ωB97M-V//ωB97X-D3(BJ) predicts that gaseous AlCl3(C2H4) (name: trichloro(ethylene)aluminium) (remark: not checked against measurements) has a vertical ionization energy of 11.22 eV, a vertical electron affinity of 0.02 eV, an adiabatic electron affinity of 1.80 eV and an anion VDE of 3.10 eV. r2SCAN-D4//ωB97X-D3(BJ) gives gaseous SnH2(C2H4) (name: (ethylene)dihydridotin) (remark: not checked against measurements) a vertical ionization energy of 8.11 eV, an adiabatic IP of 7.65 eV, an adiabatic electron affinity (anion is a weakly bound complex of fragments) of 0.79 eV and a VDE (anion optimizes to a loose complex of fragments) of 1.44 eV. ωB97M-V//ωB97X-D3(BJ) predicts that gaseous CH2=CHCN (name: acrylonitrile) has a vertical ionization energy of 10.85 eV and an adiabatic IP of 10.61 eV. B2GP-PLYP-D3(BJ)//ωB97X-D3(BJ) gives gaseous WCl5 (name: tungsten pentachloride) (remark: not checked against measurements) a vertical ionization energy of 8.47 eV, an adiabatic IP of 8.41 eV, a vertical electron affinity of 3.02 eV, an adiabatic electron affinity of 3.27 eV and an anion VDE of 3.46 eV. B2GP-PLYP-D3(BJ)//ωB97X-D3(BJ) gives gaseous Si(OH)3(OEt) (name: ethoxytrihydroxysilane) (remark: not checked against measurements) a vertical ionization energy of 10.78 eV and an adiabatic IP of 9.76 eV. CCSD(T)//ωB97X-D3(BJ) predicts that gaseous CH2FBr (name: bromofluoromethane) has a vertical ionization energy of 10.96 eV and an adiabatic IP of 10.81 eV. CCSD(T)//ωB97X-D3(BJ) predicts that gaseous MoOCl (name: chlorooxomolybdenum) (remark: not checked against measurements) has a vertical ionization energy of 8.47 eV, an adiabatic IP of 8.35 eV and a vertical electron affinity of 1.44 eV. r2SCAN-D4//ωB97X-D3(BJ) gives gaseous GaMe(OtBu) (name: (tert-butoxo)(methyl)gallium) (remark: not checked against measurements) a vertical ionization energy of 7.28 eV, an adiabatic IP of 6.34 eV, a vertical electron affinity of 0.88 eV, an adiabatic electron affinity of 1.33 eV and an anion VDE of 1.56 eV. ωB97M-V//ωB97X-D3(BJ) predicts that gaseous SeF6 (name: selenium hexafluoride) (remark: not checked against measurements; unsure, as CCSD(T) disagrees) has a vertical ionization energy of 15.58 eV, a vertical electron affinity of 1.60 eV and an anion VDE of 4.58 eV. B2GP-PLYP-D3(BJ)//ωB97X-D3(BJ) predicts that gaseous Zn(tBu) (name: (tert-butyl)zinc) (remark: not checked against measurements) has a vertical ionization energy of 6.66 eV, an adiabatic IP of 6.53 eV, a vertical electron affinity of 0.75 eV, an adiabatic electron affinity of 0.83 eV and an anion VDE of 0.90 eV. ωB97M-V//ωB97X-D3(BJ) gives gaseous PH (name: phosphorus monohydride) (remark: not checked against measurements) a vertical ionization energy of 9.96 eV, an adiabatic IP of 9.96 eV, a vertical electron affinity of 1.01 eV, an adiabatic electron affinity of 1.02 eV and an anion VDE of 1.02 eV. ωB97M-V//ωB97X-D3(BJ) gives gaseous GeF2(OH) (name: difluoro(hydroxo)germanium) (remark: not checked against measurements) a vertical ionization energy of 10.54 eV, an adiabatic IP of 9.23 eV, a vertical electron affinity of 2.45 eV, an adiabatic electron affinity of 3.38 eV and an anion VDE of 4.11 eV. PBE0-D3(BJ)//ωB97X-D3(BJ) predicts that gaseous SiH3Br (name: bromosilane) has a vertical ionization energy of 10.69 eV and an adiabatic IP of 10.46 eV. PBE0-D3(BJ)//ωB97X-D3(BJ) gives gaseous P(NMe2)2 (name: bis(dimethylamido)phosphorus) (remark: not checked against measurements) a vertical ionization energy of 6.13 eV, an adiabatic IP of 5.55 eV, an adiabatic electron affinity of 0.50 eV and an anion VDE of 0.93 eV. r2SCAN-D4//ωB97X-D3(BJ) gives gaseous WCl5(SMe2) (name: pentachloro(dimethyl sulfide)tungsten) (remark: not checked against measurements) a vertical ionization energy of 7.78 eV, an adiabatic IP of 7.66 eV, a vertical electron affinity of 2.69 eV, an adiabatic electron affinity of 2.98 eV and an anion VDE of 3.13 eV. r2SCAN-D4//ωB97X-D3(BJ) predicts that gaseous BH2I (name: iodoborane) (remark: this method's mean absolute error is over its lab check's limit) has a vertical ionization energy of 9.78 eV.